Formula & Case & Method & Remark & Result \\
\hline
m-hafnium(IV) oxide & $\mathrm{W_{Hf}}$ center, charge +1, spin 1/2, about C1 symmetry, nucleus: O with 1 W at 2.08 Å and 3 Hf at 2.19 to 2.31 Å, 2.08 Å from the atom with the most spin, mean of 2 alike & r²SCAN on HSE06 geometries & in a test radical the isotropic part was over 25% off the all-electron value & ¹⁷O isotropic hyperfine coupling constant -3.68 MHz; oxygen-17 anisotropic hyperfine constant b, defined by A∥ = a + 2b -5.63 MHz \\
low quartz (silicon(IV) oxide) & nearest-neighbor $\mathrm{V_{O}}$–$\mathrm{V_{O}}$ pair, charge -1, spin 1/2, about C2 symmetry, nucleus: O with 2 Si at 1.59 to 1.66 Å, 3.27 Å from the atom with the most spin, mean of 2 alike & DD-PBE0 on HSE06 geometries & - & ¹⁷O isotropic hyperfine coupling constant -14.6 MHz; oxygen-17 anisotropic hyperfine constant b, defined by A∥ = a + 2b -1.17 MHz; C$_Q$(¹⁷O) -5.63 MHz; Voronoi atomic spin population ρ 0.008 electrons \\